strontium copper fluoride (SrCuF4) (I4/mcm) | DFT (r2SCAN) | cell parameter a 5.659 Å | c 10.59 Å [expt.: a = 5.643, c = 10.672 Å (KBrF4 type)]
cesium copper selenide (CsCuSe) (Cmcm) | DFT (LDA) (remark: doubtful: it includes the strain energy of another functional's geometry) | enthalpy of formation -0.65 eV/atom
cesium manganese indium chloride (CsMnInCl6) (P312) | vdW-DF2 (remark: doubtful: it includes the strain energy of another functional's geometry) | enthalpy of formation -1.53 eV/atom
ZrPt2S2Se4 (Cm), antimony replacing sulfur (next to 1 Pt and 2 Zr), doped with 12.5% antimony | DFT (LDA) (remark: doubtful) | total spin moment ms of the cell 0.015 μ_B | largest single-site spin moment (m_max) 0.003 μ_B
cadmium arsenide (CdAs2) (I4122), zinc replacing cadmium, 1 out of 8 | MACE-MPA-0 (machine-learned potential) | substitutional energy 0.07 eV
K2NaSbCl6 (R3), neutral potassium vacancy (site 1 of 2), simulation box of 30 atoms | hybrid DFT (HSE06) | theoretical maximum gap around the Fermi energy 2.831 eV | theoretical occupied-unoccupied gap 0.860 eV | total spin moment ms of the cell 1 μ_B | largest single-site spin moment (m_max) 0.215 μ_B
lead titanium oxide (PbTiO3) (P21/m) | hybrid DFT (HSE06) | theoretical maximum gap around the Fermi energy 4.192 eV | theoretical occupied-unoccupied gap 4.192 eV
silver tin selenide (Ag2Sn3Se8) (C2/m), aluminum replacing tin (site 2 of 2), 1 out of 6 | DFT (r2SCAN) | cell parameter a 12.97 Å | lattice constant b 7.563 Å | c 6.915 Å | mean distance between the dopant and its 6 nearest neighbours 2.578 Å | relative change in volume per atom -1.894 %